Calculated properties

| Formula | System | Theory | Remark | Result |
|---|---|---|---|---|
| an In vacancy near the interface of pseudomorphic In0.5Ga0.5As on InP(001) | 8.1 Å into the In0.5Ga0.5As from interface 1, at a site bonded to 4 As | HSE06 hybrid DFT | one site in one model; this method missed its lab check | spacing of the (q/q−1) and (q+1/q) charge transition levels, U_eff = ε(q/q−1) − ε(q+1/q), at q = -2 0.24 eV |
| a-InGaZnO (In:Ga:Zn = 5:1:6) | random O atom, no defects | r2SCAN with a full core hole | such values missed their lab check; a learned potential made the glass | mean E_onset at the O K edge (10 sites bonded to 3 In + 1 Zn, threshold 0.25 Mb, broadening 1 eV, calibrated to expt. ZnO peak) 531.59 eV; O K-edge XAS onset energy averaged over the 3 sites coordinated by 4 In (at a cross section of 0.25 Mb, broadened by 1 eV, aligned to the experimental ZnO peak) 531.46 eV; O K-edge onset for O bonded to 1 In + 1 Ga + 2 Zn (σ = 0.25 Mb, 1 eV broadening, calibrated to expt. ZnO peak, avg. of 5 sites) 532.22 eV; mean E_onset at the O K edge (3 sites bonded to 1 In + 2 Zn, threshold 0.25 Mb, broadening 1 eV, calibrated to expt. ZnO peak) 531.51 eV; mean E_onset at the O K edge (7 sites bonded to 1 In + 3 Zn, threshold 0.25 Mb, broadening 1 eV, calibrated to expt. ZnO peak) 531.86 eV; O K-edge XAS onset energy averaged over the 3 sites coordinated by 4 Zn (at a cross section of 0.25 Mb, broadened by 1 eV, aligned to the experimental ZnO peak) 532.11 eV |
| theta-alumina | Si_Al-Si_Al, charge -1, spin 1/2, on the Al site with 4 O at a mean 1.77 Å and the Al site with 6 O at a mean 1.93 Å, about Cs symmetry, nucleus: Al with 6 O at 1.84 to 1.98 Å, 3.23 Å from the atom with the most spin, mean of 2 alike | r2SCAN on HSE06 geometries | this charge is never the stable one; the isotropic part lacks core polarization | isotropic component of the aluminum-27 hyperfine interaction 43.9 MHz; b(²⁷Al) = (A∥ − A_iso)/2 2.68 MHz |
| Si dangling bond (backed by three O) with added O near the interface of SiO2 on Si0.75Ge0.25(110) strained to Si | 4.3 Å deep in a-SiO2, measured from interface 2 | HSE06 hybrid DFT | one site in one model; one charge is only metastable; a lower structure may be missing; this method missed its lab check | (0/-1) charge transition level above the VBM of Si0.75Ge0.25 -0.27 eV |